Computed values

When MgMnF6 (R-3) is calculated with r²SCAN+U, the cell volume per atom is 12 A^3/atom.